Simulation summary

scalar-relativistic MP2 run on isolated neutral C–Rb atom pair, lowest electronic state found, relative to the separate atoms (remark: not checked against measurements) finished: E_int at R = 0.125 Å = 10427.4 eV, E_int at R = 0.15 Å = 7516.1 eV, E_int at R = 0.2 Å = 4341.8 eV, E_int at R = 0.25 Å = 2802.6 eV, E_int at R = 0.3 Å = 1915.8 eV, E_int at R = 0.35 Å = 1323.4 eV
scalar-relativistic Hartree-Fock run on isolated neutral Mn–Cs atom pair, lowest electronic state found, relative to the separate atoms (remark: not checked against measurements) finished: E_int at R = 0.3 Å = 8521.3 eV, E_int at R = 0.35 Å = 5770.0 eV, E_int at R = 0.4 Å = 4058.4 eV, E_int at R = 0.45 Å = 2915.3 eV, E_int at R = 0.5 Å = 2092.9 eV, E_int at R = 0.6 Å = 1133.5 eV
scalar-relativistic PBE0 run on an isolated pair of neutral Na and Ar atoms, lowest electronic state found, relative to the separate atoms (remark: not checked against measurements) finished: E_int at R = 2.6 Å = 0.249 eV, E_int at R = 2.8 Å = 0.157 eV, E_int at R = 3 Å = 0.103 eV, E_int at R = 3.25 Å = 0.063 eV
scalar-relativistic CCSD(T) run on isolated neutral Nb–Ru atom pair, lowest electronic state found, relative to the separate atoms (remark: not checked against measurements) finished: E_int at R = 0.45 Å = 3619.6 eV, E_int at R = 0.5 Å = 2613.4 eV, E_int at R = 0.6 Å = 1476.6 eV, E_int at R = 0.7 Å = 879.4 eV, E_int at R = 0.8 Å = 520.9 eV, E_int at R = 0.9 Å = 303.6 eV
scalar-relativistic CCSD(T) run on an isolated pair of neutral Na and Rb atoms, lowest electronic state found, relative to the separate atoms (remark: not checked against measurements) finished: E_int at R = 1.1 Å = 56.59 eV, E_int at R = 1.2 Å = 40.33 eV, E_int at R = 1.3 Å = 28.67 eV, E_int at R = 1.4 Å = 20.24 eV, E_int at R = 1.5 Å = 14.23 eV, E_int at R = 1.6 Å = 10.00 eV
scalar-relativistic LDA run on isolated neutral Sc–Tc atom pair, lowest electronic state found, relative to the separate atoms (remark: not checked against measurements) finished: E_int at R = 1.2 Å = 32.09 eV, E_int at R = 1.3 Å = 16.22 eV, E_int at R = 1.4 Å = 6.430 eV, E_int at R = 1.5 Å = 0.666 eV, E_int at R = 1.6 Å = -2.452 eV, E_int at R = 1.8 Å = -4.844 eV
scalar-relativistic Hartree-Fock run on isolated neutral Pd–Sn atom pair, lowest electronic state found, relative to the separate atoms (remark: not checked against measurements) finished: E_int at R = 0.8 Å = 643.6 eV, E_int at R = 0.9 Å = 405.7 eV, E_int at R = 1 Å = 262.1 eV, E_int at R = 1.1 Å = 171.7 eV, E_int at R = 1.2 Å = 112.6 eV, E_int at R = 1.3 Å = 72.76 eV
scalar-relativistic PBE0 run on isolated neutral Os–Au atom pair, lowest electronic state found, relative to the separate atoms (remark: not checked against measurements) finished: E_int at R = 1 Å = 323.4 eV, E_int at R = 1.1 Å = 200.0 eV